LAK on r2SCAN geometries gives an O atom (bonded to 2 In and 1 Ga; 3.01 Å from the defect) at interstitial H (charge -1; as H on metal; nearest metals In at 1.9 Å, In at 1.9 Å, Ga at 2.6 Å, In at 3.2 Å and Ga at 3.3 Å) in indium gallium oxide (amorphous, 2 In per 1 Ga) (remark: such values missed their lab check; a learned potential made the glass; usually not the lowest form at this charge; includes a lasting rearrangement of the glass) a ¹⁷O quadrupolar coupling constant C_Q of 4.86 MHz.

LAK on r2SCAN geometries gives an O atom (bonded to 1 Ga and 2 Zn; to 1 Ga and 3 Zn without the defect; 2.86 Å from the defect) at an O vacancy with one H 4.0 Å away (charge -1; as H on metal; the missing O was bonded to 2 Ga and 2 Zn; the metals nearest to the vacant site are Ga at 1.3 Å, Zn at 1.8 Å, Zn at 2.0 Å, Zn at 3.1 Å and Ga at 3.6 Å) in amorphous In-Ga-Zn-O (In:Ga:Zn = 1:3:6) (remark: such values missed their lab check; a learned potential made the glass; metals trap two of the electrons, and in HSE06 such forms are almost never as stable as charge +1; includes a lasting rearrangement of the glass) a ¹⁷O quadrupolar coupling constant C_Q of 4.07 MHz.

r²SCAN predicts that an O atom (bonded to 1 Ga and 2 Zn; 3.71 Å from the defect) at interstitial H (charge +1; as a hydroxyl; nearest metals Zn at 2.3 Å, Zn at 2.3 Å, Ga at 2.4 Å, Zn at 2.5 Å and Ga at 3.0 Å) in gallium zinc oxide (amorphous, 1 Ga per 1 Zn) (remark: such values missed their lab check; a learned potential made the glass) has a ¹⁷O quadrupolar coupling constant C_Q of -3.69 MHz and an EFG tensor asymmetry of 0.89.

LAK on r2SCAN geometries gives an O atom (bonded to 4 In at 2.15 to 2.39 Å) in amorphous In-Ga-Zn oxide (In:Ga:Zn = 5:1:3) (defect-free, quenched sample 5) (remark: such values missed their lab check; a learned potential made the glass) a ¹⁷O quadrupolar coupling constant C_Q of 2.57 MHz.

HSE06 on r2SCAN geometries gives an O atom (bonded to 4 Zn; 2.88 Å from the defect) at an O vacancy with one H 4.0 Å away (charge -1; as H on metal; the missing O was bonded to 4 Zn; the metals nearest to the vacant site are In at 1.9 Å, Zn at 2.0 Å, Zn at 2.0 Å, Zn at 2.0 Å and In at 3.2 Å) in amorphous In-Zn oxide (In:Zn = 1:5) (remark: such values missed their lab check; a learned potential made the glass; it may ionize in a larger cell; metals trap two of the electrons, and in HSE06 such forms are almost never as stable as charge +1) a ¹⁷O quadrupolar coupling constant C_Q of -1.67 MHz.

r²SCAN predicts that an O atom (bonded to 3 Ga; to 4 Ga without the defect; 2.50 Å from the defect) at interstitial H (charge -1; as a hydroxyl; nearest metals Ga at 2.5 Å, Ga at 2.5 Å, Ga at 2.6 Å, Ga at 2.6 Å and Ga at 3.0 Å) in indium gallium oxide (amorphous, 1 In per 5 Ga) (remark: such values missed their lab check; a learned potential made the glass; metals trap two of the electrons, and in HSE06 such forms are almost never as stable as charge +1) has a ¹⁷O quadrupolar coupling constant C_Q of 4.53 MHz and an EFG tensor asymmetry of 0.39.

HSE06 on r2SCAN geometries gives an O atom (bonded to 1 In and 2 Ga; 2.75 Å from the defect) at interstitial H (charge +1; as a hydroxyl; nearest metals Ga at 2.4 Å, In at 2.6 Å, In at 2.7 Å, In at 3.0 Å and Ga at 3.1 Å) in indium gallium oxide (amorphous, 1 In per 2 Ga) (remark: such values missed their lab check; a learned potential made the glass) a ¹⁷O quadrupolar coupling constant C_Q of 6.53 MHz.

HSE06 on r2SCAN geometries predicts that an O atom (bonded to 3 In and 1 Zn; 3.86 Å from the defect) at interstitial H (charge +1; as a hydroxyl; nearest metals Zn at 2.5 Å, In at 2.6 Å, In at 2.7 Å, In at 2.9 Å and In at 3.1 Å) in indium zinc oxide (amorphous, 5 In per 1 Zn) (remark: such values missed their lab check; a learned potential made the glass) has a ¹⁷O quadrupolar coupling constant C_Q of -3.33 MHz.

HSE06 on r2SCAN geometries predicts that an O atom (bonded to 3 In and 1 Zn; 2.83 Å from the defect) at interstitial H (charge -1; as a hydroxyl; nearest metals Ga at 2.3 Å, In at 2.5 Å, Ga at 2.5 Å, In at 2.6 Å and In at 2.9 Å) in amorphous In-Ga-Zn-O (In:Ga:Zn = 3:2:1) (remark: such values missed their lab check; a learned potential made the glass; metals trap two of the electrons, and in HSE06 such forms are almost never as stable as charge +1; includes a lasting rearrangement of the glass; the sign means little, as η is near 1) has a ¹⁷O quadrupolar coupling constant C_Q of -1.47 MHz.

LAK on r2SCAN geometries predicts that an O atom (bonded to 2 Ga and 1 Zn; 2.93 Å from the defect) at interstitial H (charge -1; as H on metal; nearest metals Zn at 1.7 Å, Zn at 1.7 Å, Ga at 2.5 Å, Ga at 3.1 Å and Ga at 3.3 Å) in amorphous Ga-Zn oxide (Ga:Zn = 2:1) (remark: such values missed their lab check; a learned potential made the glass; usually not the lowest form at this charge; includes a lasting rearrangement of the glass) has a ¹⁷O quadrupolar coupling constant C_Q of 5.05 MHz.

LAK on r2SCAN geometries predicts that an O atom (bonded to 4 In at 2.10 to 2.24 Å) in amorphous-phase In2O3 (defect-free, melt-quenched sample 7) (remark: such values missed their lab check; a learned potential made the glass) has a ¹⁷O quadrupolar coupling constant C_Q of 2.27 MHz.

HSE06 on r2SCAN geometries gives an O atom (bonded to 1 In, 1 Ga and 2 Zn; 3.84 Å from the defect) at an O vacancy (charge +2; the missing O was bonded to 1 In and 2 Zn; nearest metals Zn at 2.0 Å, In at 2.0 Å, Zn at 2.1 Å, Ga at 3.5 Å and In at 3.7 Å) in amorphous In-Ga-Zn-O (In:Ga:Zn = 1:2:1) (remark: such values missed their lab check; a learned potential made the glass; includes a lasting rearrangement of the glass) a ¹⁷O quadrupolar coupling constant C_Q of 1.11 MHz.

LAK on r2SCAN geometries gives an O atom (bonded to 2 Ga and 1 Zn at 1.81 to 1.94 Å) (the lower in coupling of 2 such) in gallium zinc oxide (amorphous, 5 Ga per 1 Zn) (defect-free, melt-quenched sample 5) (remark: such values missed their lab check; a learned potential made the glass; the sign means little, as η is near 1) a ¹⁷O quadrupolar coupling constant C_Q of -4.50 MHz.

r²SCAN predicts that an O atom (bonded to 3 In and 1 Zn; 3.51 Å from the defect) at an O vacancy with one H 2.7 Å away (charge -1; as H on metal; the missing O was bonded to 3 In and 1 Zn; the metals nearest to the vacant site are In at 1.5 Å, In at 2.1 Å, Zn at 2.2 Å, In at 2.4 Å and In at 3.7 Å) in amorphous In-Zn oxide (In:Zn = 2:1) (remark: such values missed their lab check; a learned potential made the glass; it may ionize in a larger cell; metals trap two of the electrons, and in HSE06 such forms are almost never as stable as charge +1) has a ¹⁷O quadrupolar coupling constant C_Q of -1.29 MHz and an EFG tensor asymmetry of 0.32.

r²SCAN predicts that an O atom (bonded to 2 Ga and 1 Zn; 3.15 Å from the defect) at interstitial H (charge -1; as a hydroxyl; nearest metals Zn at 2.3 Å, Zn at 2.7 Å, Zn at 2.7 Å, Ga at 2.8 Å and In at 2.8 Å) in amorphous In-Ga-Zn-O (In:Ga:Zn = 1:1:4) (remark: such values missed their lab check; a learned potential made the glass; metals trap two of the electrons, and in HSE06 such forms are almost never as stable as charge +1; includes a lasting rearrangement of the glass) has a ¹⁷O quadrupolar coupling constant C_Q of 4.40 MHz and an EFG tensor asymmetry of 0.37.

LAK on r2SCAN geometries gives an O atom (bonded to 4 In at 2.12 to 2.30 Å) (the lower in coupling of 2 such) in amorphous In-Ga-Zn-O (In:Ga:Zn = 10:1:1) (defect-free, melt-quenched sample 7) (remark: such values missed their lab check; a learned potential made the glass) a ¹⁷O quadrupolar coupling constant C_Q of -2.54 MHz.

HSE06 on r2SCAN geometries gives an O atom (bonded to 4 Zn; 3.85 Å from the defect) at interstitial H (charge -1; as a hydroxyl; nearest metals Zn at 2.5 Å, Ga at 2.5 Å, Zn at 2.6 Å, Zn at 2.7 Å and Zn at 3.0 Å) in gallium zinc oxide (amorphous, 1 Ga per 2 Zn) (remark: such values missed their lab check; a learned potential made the glass; metals trap two of the electrons, and in HSE06 such forms are almost never as stable as charge +1; includes a lasting rearrangement of the glass) a ¹⁷O quadrupolar coupling constant C_Q of -1.74 MHz.

LAK on r2SCAN geometries gives an O atom (bonded to 3 In and 1 Zn; 3.39 Å from the defect) at an O vacancy with two H 4.1 and 4.2 Å away (charge 0; as two H on metals; the missing O was bonded to 4 In; the metals nearest to the vacant site are In at 2.3 Å, In at 2.6 Å, In at 2.6 Å, In at 2.8 Å and Zn at 3.0 Å) in indium zinc oxide (amorphous, 1 In per 2 Zn) (remark: such values missed their lab check; a learned potential made the glass) a ¹⁷O quadrupolar coupling constant C_Q of 2.12 MHz.

r2SCAN with semicore states gives an O atom (bonded to 1 In and 2 Ga at 1.82 to 2.18 Å) in amorphous In-Ga-Zn oxide (In:Ga:Zn = 2:3:1) (defect-free, quenched sample 6) (remark: such values missed their lab check; a learned potential made the glass) a ¹⁷O quadrupolar coupling constant C_Q of 3.75 MHz.

HSE06 on r2SCAN geometries gives an O atom (bonded to 1 In and 2 Ga; 3.90 Å from the defect) at an O vacancy (charge +2; the missing O was bonded to 1 In, 1 Ga and 2 Zn; nearest metals Zn at 2.2 Å, Ga at 2.3 Å, Zn at 2.4 Å, In at 2.6 Å and Zn at 3.4 Å) in amorphous In-Ga-Zn-O (In:Ga:Zn = 2:1:3) (remark: such values missed their lab check; a learned potential made the glass) a ¹⁷O quadrupolar coupling constant C_Q of 4.22 MHz.

r²SCAN gives an O atom (bonded to 3 Ga; 3.44 Å from the defect) at an O vacancy (charge +2; the missing O was bonded to 3 Ga; nearest metals Ga at 1.9 Å, Ga at 2.4 Å, Ga at 2.7 Å, Ga at 3.0 Å and Ga at 3.2 Å) in amorphous Ga2O3 (remark: such values missed their lab check; a learned potential made the glass) a ¹⁷O quadrupolar coupling constant C_Q of 6.03 MHz and an EFG tensor asymmetry of 0.53.

r²SCAN gives an O atom (bonded to 1 In and 2 Ga; 2.89 Å from the defect) at interstitial H (charge -1; as a hydroxyl; nearest metals Ga at 2.4 Å, Ga at 2.6 Å, Ga at 2.6 Å, In at 2.7 Å and In at 3.4 Å) in indium gallium oxide (amorphous, 1 In per 1 Ga) (remark: such values missed their lab check; a learned potential made the glass; metals trap two of the electrons, and in HSE06 such forms are almost never as stable as charge +1; the sign means little, as η is near 1) a ¹⁷O quadrupolar coupling constant C_Q of 3.11 MHz and an EFG tensor asymmetry of 0.92.

HSE06 on r2SCAN geometries predicts that an O atom (bonded to 1 In, 1 Ga and 1 Zn; 3.37 Å from the defect) at an O vacancy (charge +2; the missing O was bonded to 1 Ga and 2 Zn; nearest metals Zn at 2.4 Å, Zn at 2.5 Å, Ga at 3.0 Å, Zn at 3.1 Å and Ga at 3.3 Å) in amorphous In-Ga-Zn-O (In:Ga:Zn = 1:1:2) (remark: such values missed their lab check; a learned potential made the glass) has a ¹⁷O quadrupolar coupling constant C_Q of 4.89 MHz.

HSE06 on r2SCAN geometries predicts that an O atom (neighbours Zn at 1.87 Å (which has 4 O), Zn at 1.92 Å (4 O), Zn at 1.96 Å (4 O); 3.88 Å from the defect) at an O vacancy holding one H (charge -1; as H on metal; the missing O was bonded to 1 In and 3 Zn; nearest metals In at 1.5 Å, Zn at 1.8 Å, Zn at 1.9 Å, Zn at 2.2 Å and In at 3.3 Å) in indium zinc oxide (amorphous, 1 In per 3 Zn) (remark: such values missed their lab check; a learned potential made the glass; it may ionize in a larger cell; metals trap two of the electrons, and in HSE06 such forms are almost never as stable as charge +1) has a ¹⁷O quadrupolar coupling constant C_Q of 4.38 MHz and an EFG tensor asymmetry of 0.65.

r2SCAN with semicore states gives an O atom (bonded to 2 In and 2 Zn at 2.02 to 2.30 Å) in amorphous In-Ga-Zn-O (In:Ga:Zn = 5:1:6) (defect-free, melt-quenched sample 5) (remark: such values missed their lab check; a learned potential made the glass) a ¹⁷O quadrupolar coupling constant C_Q of -2.60 MHz.

LAK on r2SCAN geometries predicts that an O atom (bonded to 2 In and 2 Zn; 2.92 Å from the defect) at interstitial H (charge -1; as H on metal; nearest metals Zn at 1.6 Å, Ga at 1.8 Å, In at 3.1 Å, In at 3.3 Å and In at 3.3 Å) in amorphous In-Ga-Zn-O (In:Ga:Zn = 3:1:1) (remark: such values missed their lab check; a learned potential made the glass; usually not the lowest form at this charge) has a ¹⁷O quadrupolar coupling constant C_Q of 2.16 MHz.

LAK on r2SCAN geometries predicts that an O atom (bonded to 1 Ga and 3 Zn; 3.44 Å from the defect) at interstitial H (charge -1; as a hydroxyl; nearest metals Zn at 2.4 Å, Zn at 2.5 Å, In at 2.7 Å, In at 2.9 Å and In at 3.0 Å) in amorphous In-Ga-Zn-O (In:Ga:Zn = 2:1:2) (remark: such values missed their lab check; a learned potential made the glass; it may ionize in a larger cell; metals trap two of the electrons, and in HSE06 such forms are almost never as stable as charge +1; includes a lasting rearrangement of the glass; the sign means little, as η is near 1) has a ¹⁷O quadrupolar coupling constant C_Q of 2.85 MHz.

HSE06 on r2SCAN geometries gives an O atom (bonded to 2 In and 1 Ga; to 3 In and 1 Ga without the defect; 3.33 Å from the defect) at interstitial H (charge -1; as a hydroxyl; nearest metals In at 2.3 Å, In at 2.4 Å, In at 2.7 Å, In at 2.9 Å and In at 2.9 Å) in indium gallium oxide (amorphous, 3 In per 1 Ga) (remark: such values missed their lab check; a learned potential made the glass; metals trap two of the electrons, and in HSE06 such forms are almost never as stable as charge +1) a ¹⁷O quadrupolar coupling constant C_Q of 3.46 MHz.